Compound & Space group & Functional & Result \\
\hline
Ba3ZrS5 & I4/mcm & r²SCAN+rVV10 shifted to the HSE06 gap & n(E ⊥ c) at 589 nm 2.47; n$_{c}$(589 nm) 2.53 \\
MgHfN2 & I41/amd & r²SCAN shifted to the HSE06 gap & n(E ⊥ c) at 589 nm 2.81; n$_{c}$(589 nm) 2.74 \\
NaLa$_{2}$AlS$_{5}$ & #36 & r²SCAN shifted to the HSE06 gap & real part of the refractive index for E ∥ a at 589 nm 2.58; b-axis refractive index at 589 nm 2.53; n$_{c}$(589 nm) 2.55 \\
Sr4TiN4 & P-1 & r²SCAN shifted to the HSE06 gap & refractive index at 589 nm in a direction 27° from the b axis 2.56; n(589 nm) at 47° from c 2.58; principal refractive index at 589 nm (40° from a) 2.71 \\
K2MnCl4·2H2O & I-42m & r²SCAN+U shifted to the HSE06 gap & n(E ⊥ c) at 589 nm 1.68; n$_{c}$(589 nm) 1.63 \\
ThOI & #166 & r²SCAN+rVV10 shifted to the HSE06 gap & n(E ⊥ c) at 589 nm 3.05; n$_{c}$(589 nm) 1.93 \\
Na2Y2ZrSe6 & C2/m & r²SCAN+rVV10 shifted to the HSE06 gap & refractive index at 589 nm normal to the ab plane 2.56; real part of the refractive index for E ∥ a at 589 nm 2.88; b-axis refractive index at 589 nm 2.91 \\
RbMnOsO$_{6}$ & #149 & r²SCAN shifted to the HSE06 gap & n(E ⊥ c) at 589 nm 2.69; n$_{c}$(589 nm) 2.18 \\
MnSb$_{4}$O$_{12}$ & #1 & r²SCAN+U shifted to the HSE06 gap & refractive index at 589 nm in a direction 29° from the b axis 2.15; n(589 nm) at 13° from c 2.18; principal refractive index at 589 nm (32° from a) 2.19 \\
CaPbCu$_{2}$F$_{8}$ & #82 & r²SCAN shifted to the HSE06 gap & n(E ⊥ c) at 589 nm 1.63; n$_{c}$(589 nm) 1.57 \\
CuZn$_{2}$SeO$_{6}$ & #15 & r²SCAN shifted to the HSE06 gap & principal refractive index at 589 nm (22° from a) 1.98; n(589 nm) at 18° from c 2.05; b-axis refractive index at 589 nm 2.11 \\
C$_{4}$H$_{20}$B$_{6}$N$_{2}$O$_{14}$ & #2 & r²SCAN+rVV10 shifted to the HSE06 gap & principal refractive index at 589 nm (52° from a) 1.50; n(589 nm) at 18° from c 1.56; refractive index at 589 nm in a direction 31° from the b axis 1.58 \\
RhSnSbO$_{6}$ & #102 & r²SCAN shifted to the HSE06 gap & n(E ⊥ c) at 589 nm 2.16; n$_{c}$(589 nm) 2.37 \\
MnAl$_{2}$I$_{6}$Cl$_{2}$ & #12 & r²SCAN+U+rVV10 shifted to the HSE06 gap & n(589 nm) at 22° from c 1.93; b-axis refractive index at 589 nm 2.02; principal refractive index at 589 nm (15° from a) 2.05 \\
CrSnGeO6 & P42nm & r²SCAN+U shifted to the HSE06 gap & n(E ⊥ c) at 589 nm 2.60; n$_{c}$(589 nm) 2.64 \\
Ca$_{3}$MgTe$_{4}$ & #123 & r²SCAN shifted to the HSE06 gap + spin-orbit coupling & n(E ⊥ c) at 589 nm 2.75; n$_{c}$(589 nm) 2.74 \\
C$_{6}$H$_{6}$BrCuNO$_{4}$ & #14 & r²SCAN+rVV10 shifted to the HSE06 gap & n (λ = 589 nm, E nearly ⊥ ab) 1.71; b-axis refractive index at 589 nm 1.72; principal refractive index at 589 nm (9° from a) 1.95 \\
Ba$_{6}$RhN$_{2}$Br$_{3}$ & #12 & r²SCAN+rVV10 shifted to the HSE06 gap & n (λ = 589 nm, E nearly ⊥ ab) 2.91; b-axis refractive index at 589 nm 3.46; principal refractive index at 589 nm (10° from a) 3.50 \\
Sr$_{2}$LaUS$_{6}$ & #14 & r²SCAN+rVV10 shifted to the HSE06 gap & principal refractive index at 589 nm (6° from a) 2.46; n (λ = 589 nm, E nearly ⊥ ab) 2.48; b-axis refractive index at 589 nm 2.50 \\
Tl$_{3}$DyBi$_{2}$Se$_{6}$ & #12 & r²SCAN+rVV10 shifted to the HSE06 gap & b-axis refractive index at 589 nm 4.46; refractive index at 589 nm nearly normal to the bc plane 4.49; n(589 nm) at 3° from c 4.69 \\
Cm$_{4}$Zr$_{3}$TiO$_{14}$ & #166 & r²SCAN shifted to the HSE06 gap & n(E ⊥ c) at 589 nm 2.15; n$_{c}$(589 nm) 2.17 \\
low-temperature orthorhombic lanthanum cuprate & - & r²SCAN shifted to the HSE06 gap & real part of the refractive index for E ∥ a at 589 nm 2.34; b-axis refractive index at 589 nm 2.08; n$_{c}$(589 nm) 2.38 \\
Ba$_{4}$HfO$_{6}$ & #167 & r²SCAN shifted to the HSE06 gap & n(E ⊥ c) at 589 nm 1.99; n$_{c}$(589 nm) 2.02 \\
C$_{14}$H$_{10}$N$_{2}$O$_{9}$Zn & #15 & r²SCAN+rVV10 shifted to the HSE06 gap & b-axis refractive index at 589 nm 1.59; principal refractive index at 589 nm (53° from a) 1.78; n(589 nm) at 30° from c 1.94 \\